Simulation summary

r2SCAN gives the (110) surface plane of AlAgSeS [Cc, #9] (outermost layer Ag, subsurface Se and Ag, from the bulk band edges) an ionization energy of 5.8 eV.